DFT results

PBEsol run on Hg(11-20) surface (space group P63/mmc), 11.4 Å thin film finished: work function = 4.59 eV; vs experimental value: Hg (solid, R-3m): work function 4.43 eV (polycrystal, 173 K)
PBEsol run on PtIn2(111) surface (space group Fm-3m), 14.7 Å thin film finished: mean distance to the nearest neighbour = 2.751 Å, distance between the film's outermost nuclei = 12.78 Å, shortest distance between two atoms = 2.744 Å